Simulation summary

At the r2SCAN+rVV10 level, the reaction GeCl4 → GeCl3* + Cl* on a-HfO2 (6.7 OH/nm²) (1.19 nm² surface unit cell) (remark: one patch of a glass that a learned potential made) shows a length of the new Ge-O bond in the product of 1.81 angstrom and a length of the new Cl-Hf bond in the product of 2.57 angstrom.